First-principles data

At the PBEsol level, Ir3RhIn4 (space group Im-3m) (remark: doubtful: the cell and its end members may not have kept one structure) shows an energy of mixing from RhIn and IrIn in the Pm-3m structure of -3.049 meV/atom.